When a Ga atom (bonded to 4 O; 3.84 Å from the defect) at an O vacancy holding one H (charge +1; as H on metal; the missing O was bonded to 1 Ga and 2 Zn; nearest metals Zn at 1.8 Å, Zn at 2.6 Å, Ga at 3.5 Å, Zn at 3.6 Å and Zn at 3.6 Å) in amorphous InGaZnO4 (a-InGaZnO4) is calculated with LAK on r²SCAN geometries (remark: such values missed their lab check; a learned potential made the glass; includes a lasting rearrangement of the glass), the ⁷¹Ga quadrupole coupling constant (C_Q) is -15.6 MHz.